Computed values

With DFT (PBEsol), we obtain for monoclinic ScCu2InO4 (C2/m, #12) (+0.75% uniaxial strain parallel to [001]) (remark: doubtful) a directionally averaged hole effective mass (harmonic mean) of 3.871 mₑ.